First-principles data

compound, symmetry, system, theory, remark, result
zinc-blende AlP, F-43m, "Ti on Al's site, charge +1, no free-carrier scattering, 1e20 defects/cm³", r2SCAN + T-matrix and Boltzmann transport, this method missed its lab check on dopants that give free carriers; the defect's scattering is probably a little low, κph at room temperature for a 20 nm phonon-boundary scattering length 11.3 W m⁻¹ K⁻¹; κph at room temperature for a 100 nm phonon-boundary scattering length 23.3 W m⁻¹ K⁻¹; κph at room temperature for a 1000 nm phonon-boundary scattering length 41.0 W m⁻¹ K⁻¹
cubic diamond (C), -, "substitutional Nb dopant, off-centre Nb configuration with q = +1, phonon–electron scattering omitted", r2SCAN + T-matrix and Boltzmann transport, this method missed its lab check on dopants that give free carriers, "lattice contribution to the thermal conductivity at room temperature with 1 × 10¹⁷ defects per cm³ 2310 W m⁻¹ K⁻¹; lattice component of the thermal conductivity at room temperature with 1 × 10¹⁸ defects per cm³ 2100 W m⁻¹ K⁻¹; lattice thermal conductivity at room temperature for a defect concentration of 1 × 10¹⁹ cm⁻³ 1310 W m⁻¹ K⁻¹; lattice thermal conductivity κL (300 K, 1e20 defects/cm³) 422 W m⁻¹ K⁻¹"
3C-SiC, F-43m, "W on C's site, charge +2, W relaxed off the site, no free-carrier scattering, 1e20 defects/cm³", PBEsol (partly with r2SCAN force constants) + T-matrix and Boltzmann transport, "the same calculation in r2SCAN missed its lab check on dopants that give free carriers; the defect's scattering is probably a little low; may not be converged in the phonon mesh; from a small supercell, whose images affect the defect strongly", lattice thermal conductivity at room temperature with defect scattering from force-constant changes only 216 W m⁻¹ K⁻¹
BN, "F-43m, No. 216", "As substitutional on B, 1E20 defects/cc, defect charge +2, free-carrier scattering off", r2SCAN + T-matrix and Boltzmann transport, this method missed its lab check on dopants that give free carriers; the defect's scattering is probably a little low, κph at room temperature for a 20 nm phonon-boundary scattering length 55.7 W m⁻¹ K⁻¹; κph at room temperature for a 100 nm phonon-boundary scattering length 132 W m⁻¹ K⁻¹; κph at room temperature for a 1000 nm phonon-boundary scattering length 222 W m⁻¹ K⁻¹